DFT results

compound  symmetry  case  functional  enthalpy of formation [eV atom⁻¹]  measured
tetragonal SnGe2P4  I-4, No. 82  -  r²SCAN  0.0  -
tetragonal Rb3FeO2  P4_2/mnm, No. 136  -  r²SCAN  -1.2  -
V2As  I4/mmm  -  r²SCAN  -0.5  -
rhombohedral NaMnBr3  R3c, No. 161  -  r2SCAN+U+rVV10  -1.4  -
tetragonal ZrHgGeTe  P4/nmm, No. 129  -  r²SCAN  -0.7  -
orthorhombic Bi2MoO5Br2  Amm2, No. 38  -  r2SCAN+rVV10  -1.5  -
rhombohedral Gd4C2SeF2  R-3m, No. 166  -  r²SCAN  -2.0  -
CaPt6B3  P-6m2  -  r²SCAN  -0.6  -
cubic Sr2CuTaO6  Fm-3m, No. 225  -  GGA-PBE  -2.3  -
orthorhombic CaLu2HfO6  Pmc2_1, No. 26  non-spin-polarized  r²SCAN  -3.6  -
CuTaS3  Pnma  -  r2SCAN+rVV10  -0.9  -
orthorhombic NaMgBi  Cmc2_1, No. 36  -  r²SCAN  -0.5  -
YPdSi  P-6m2  -  r²SCAN  -1.0  -
tetragonal Y2OsTl  P4/mmm, No. 123  -  r²SCAN  -0.4  -
cubic Mn3AlC  Pm-3m, No. 221  -  GGA-PBE  -0.2  -
cubic K2SiF6  -  -  PBE0  -3.3  formation enthalpy = -2956 kJ/mol (298 K)
orthorhombic K2NiBr3Cl  Immm, No. 71  -  r2SCAN+rVV10  -1.5  -
hexagonal NaSe  P-62m, No. 189  -  r²SCAN  -1.0  formation enthalpy = -194.2 kJ/mol
trigonal BaAlGeH  P3m1, No. 156  -  r2SCANh  -0.7  -
rhombohedral TlY2AsSe2  R-3m, No. 166  -  r2SCAN+rVV10  -1.7  -
hexagonal LiSc2CoSi2  P-62m, No. 189  -  r²SCAN  -0.7  -
tetragonal BaMgPb  P4/nmm, No. 129  -  r²SCAN  -0.6  -
orthorhombic WReCo2B2  Pmn2_1, No. 31  -  r²SCAN  -0.3  -
rhombohedral CoSe  R3m, No. 160  -  r²SCAN  -0.2  CoSe (P63/mmc): formation enthalpy = -14.6 kcal/mol (298 K)